Computed values

Within PBEsol, La4Zn2Ga (R-3m) is found to have a density of electronic states g(E) within roughly 0.2 eV on either side of the Fermi level of 1.062 states/eV per atom, an isotropic shear modulus μ (Hill approximation) of 13.83 GPa, a Hill Young's modulus E_H of 37.44 GPa, an elastic stiffness coefficient c11 of 64.59 GPa, an elastic stiffness coefficient c12 of 43.40 GPa and an elastic stiffness coefficient c13 of 20.43 GPa. Within PBEsol+SOC, TiNb2In (P42/mmc) is found to have a calculated band gap of 0.00 eV. Within PBEsol, Mg4SnO5 (I4) is found to have a formation energy of -2.34 eV/atom. KIBr₂ (#194) was studied in r2SCAN (remark: without LO-TO splitting), where its highest-frequency Γ mode without LO–TO splitting equals 205 cm^-1. NaLiMoO₄ (#82) was studied in r2SCAN, where its conduction-band effective mass equals 2.95 m₀. Within MACE-MPA-0 (machine-learned potential), Cr₄Fe₂PtNi₃ (#99) is found to have a formation energy of 0.12 eV/atom. Measurements on ReF6 (cubic, Im-3m) find a density of 4.06 g/cm³. ReF₆ (#148) was studied in r²SCAN+D3(BJ), where its a-axis length equals 5.018 Å, its c equals 13.49 Å, its ρ equals 5.086 g cm⁻³ and its mean nearest-neighbor separation equals 1.838 Å. Within PBEsol, FePt₂Zn (#123) is found to have an a-axis length of 2.769 Å, a c of 7.156 Å, a ρ of 15.48 g cm⁻³, a mean nearest-neighbor separation of 2.644 Å, a shortest center-to-vertex distance in the Zn coordination polyhedron of 2.669 Å and a d_max from Zn to its first coordination shell of 2.769 Å. Within PET-MAD-S 1.6 (machine-learned potential), Ir8Te5S7 (P1) (-1.2% biaxial strain in the (001) plane) is found to have an E_strained − E_unstrained of 4.982 meV per atom and a ⟨σ_∥⟩ (tension positive) of -3.670 GPa. Within SevenNet-0 (machine-learned potential), Li4Si2S5O (Cm) (remark: without LO-TO splitting) is found to have a highest-frequency Γ mode without LO–TO splitting of 576 cm^-1. Within v2-sregTM, Ta5S8 (C2/m) (at 6 GPa) is found to have a calculated band gap of 0.00 eV. CdAl₄Sb₄Se (#160) (-1.2% uniaxial strain parallel to [112̄0]) was studied in HSE06, where its a-axis length equals 4.360 Å, its c equals 53.44 Å, its ρ equals 4.489 g cm⁻³, its mean nearest-neighbor separation equals 2.614 Å, its shortest center-to-vertex distance in the Al coordination polyhedron equals 2.411 Å and its d_max from Al to its first coordination shell equals 2.679 Å.